Calculated properties

When tetragonal MgBeSe2 (I-42d) is calculated with derived from diffusion Monte Carlo on cohesion (with LDA's fixed nodes) and from the RPA on formation and cohesion (on r²SCAN's orbitals), the RPA underbinding in the cohesive energy is 0.18 eV/atom.
We ran r²SCAN+rVV10 on a (120)-oriented orthorhombic ordered CdSe0.75S0.25 surface (Pmn21) and found that its surface energy γ is 0.46 J m⁻².